DFT results

LDA gives the (100) surface of HfCoNiSi2 in #119 (7.4 Å film) (remark: doubtful: it includes the strain energy of another functional's geometry) a surface energy per unit area of 2.69 J/m^2.

PBE predicts that the (11-20) surface of BeMgO2 in #156 (9.1 Å film) has a mean nearest-neighbour distance of 1.681 angstrom, an extent of the slab's atomic coordinates along the surface normal of 7.855 angstrom and a minimum atomic pair distance r_min of 1.546 angstrom.

LDA predicts that ordered Sn0.375Si0.125Ge0.5 in #215 has a density ρ of 5.431 g/cm^3, a mean nearest-neighbour distance of 2.497 angstrom, an a-axis lattice constant of 5.909 angstrom, an average distance from Si to its 4 nearest neighbors of 2.433 angstrom and an average distance from Sn to its 4 nearest neighbors of 2.603 angstrom.

r2SCAN+rVV10 predicts that NbWTi2O8 in #6 has a calculated band gap of 0.00 eV.

PET-OMat-S (machine-learned potential) predicts that neutral antisite tantalum on the aluminum sublattice (Ta_Al) (next to 8 Al, 1 Nb and 3 Ta) in ordered Ta0.5Nb0.5Al3 in #12 (24-atom cell, from the pure elements) has a formation energy of 1.28 eV.

WC gives SbFeO3 in #161 a maximum spin magnetic moment on a single atom of 3.572 Bohr magnetons.

PBEsol gives Ga4Al2P5N in C2 a conduction-band effective mass of 0.17 mₑ.

rev-vdW-DF2 gives a free-standing 2D crystal of Ga2Se2Te in #166 (1 layer) a workfunction of 5.43 eV.

r2SCAN+D4 gives the (110) surface of rock-salt RbBr in #225 (14.9 Å film) (remark: doubtful: it includes the strain energy of another functional's geometry) a surface energy per unit area of 0.25 J/m^2.

PBEsol predicts that the (100) surface of CoPd in #59 (5.3 Å film) has a mean nearest-neighbour distance of 2.414 angstrom, an extent of the slab's atomic coordinates along the surface normal of 4.021 angstrom and a minimum atomic pair distance r_min of 2.357 angstrom.

r2SCAN+D3(BJ) predicts that ScGaY2N4 in #6 has a conduction-band effective mass of 0.39 mₑ.

PBE predicts that the (001) surface of TiO2(B) in #12 (12.7 Å film) has a surface energy per unit area of 0.39 J/m^2. As measured, TiO2 (rutile, P42/mnm) has a mean surface energy of 2.2 J/m² (surface enthalpy).

GFN1-xTB (tight binding) predicts that AlGa7P7Sb in #8 has an enthalpy of mixing ΔH_mix from the Cm end members Ga8P7Sb and Al8P7Sb of -19.24 meV per atom.

PBE predicts that neutral antisite palladium on the phosphorus sublattice (Pd_P) in BaPd2PAs in #123 (30-atom cell, from the pure elements) (remark: doubtful: it includes the strain energy of another functional's geometry) has a formation energy of 0.60 eV.

r2SCAN gives neutral antisite germanium on the silicon sublattice (Ge_Si) (site 1 of 2) in ordered Sn0.2Si0.3Ge0.5 in #8 (30-atom cell, from the pure elements) a formation energy of -0.07 eV.

PBE predicts that the (001) surface of orthorhombic PtSi in #62 (12.0 Å film) has a D(E) averaged from about 0.2 eV below to about 0.2 eV above EF of 0.299 states/eV per atom.

PBEsol gives ZrWN2O2 in #7 a conduction-band effective mass of 0.73 mₑ.

LDA gives a neutral vacant aluminum site (Va_Al) (next to 8 Al and 4 Mg) in MgAl3 in #65 (32-atom cell, Mg-rich) (remark: doubtful: it includes the strain energy of another functional's geometry) a formation energy of 1.03 eV.

LDA predicts that WMoTe4 in Pmn21 (remark: doubtful: it includes the strain energy of another functional's geometry) has a ΔHf of -0.12 eV/atom.

MACE-MPA-0 (machine-learned potential) predicts that the (11-20) surface of L11 PtCu in #166 (9.5 Å film) has a surface energy per unit area of 1.88 J/m^2.

vdW-DF-cx predicts that Mn2Co3Ni3 in #115 has a D(E) averaged from about 0.4 eV below to about 0.4 eV above EF of 1.421 states/eV per atom, a spin polarization near EF of 34.67 % and a maximum spin magnetic moment on a single atom of 2.534 Bohr magnetons.

r2SCAN+D3(BJ) predicts that a free-standing 2D crystal of 2H-WS2 in #194 (4 layers) has a cleaving energy of 0.49 J/m^2.

PBEsol gives Cd substituting for Li in antifluorite Li2S in Fm-3m (1 in 32) a total spin magnetic moment of the cell of 1 Bohr magnetons and a maximum spin magnetic moment on a single atom of 0.156 Bohr magnetons.

PBEsol gives a neutral vacant ruthenium site (Va_Ru) (site 2 of 3) in Ru3Ir5 in #38 (32-atom cell) a D(E) averaged from about 0.4 eV below to about 0.4 eV above EF of 0.988 states/eV per atom.

SevenNet-0 (machine-learned potential) predicts that substitutional aluminum on the zinc site (Al_Zn) (site 2 of 5) in ZnS in #8 (1 in 15) has a substitution energy of -0.33 eV.

PBE predicts that the (100) surface of Ba2TiMnSb4 in #119 (4.4 Å film) has a workfunction of 3.96 eV.

PBEsol predicts that a neutral vacant tantalum site (Va_Ta) in TiTaAlC in #164 (32-atom cell, from the pure elements) has a formation energy of 4.12 eV.

PBEsol predicts that a free-standing 2D crystal of Ta2WS6 in #8 (2 layers) has a D(E) averaged from about 0.2 eV below to about 0.2 eV above EF of 0.525 states/eV per atom.

r2SCAN+rVV10 predicts that hcp Ni in #194 has a magnetization M of 0.68 Bohr magnetons per atom. In the lab, Ni (Fm-3m) shows a saturation moment per atom of 0.6 μB (bulk).

PBEsol gives a neutral vacant oxygen site (Va_O) (next to 1 Hf and 2 Sn) in HfSnO4 in #65 (24-atom cell, from the pure elements) a formation energy of 4.32 eV.

TPSS gives a neutral O interstitial in LiBSiO4 in I-4 (35-atom cell, from the pure elements) (remark: doubtful: it includes the strain energy of another functional's geometry) a formation energy of 2.34 eV.

PBE gives SrTiO3 in #8 (under +0.75% of biaxial strain in the (11-20) plane) an a-axis lattice constant of 5.636 angstrom, a b lattice parameter of 5.560 angstrom and a unit-cell parameter c of 3.981 angstrom.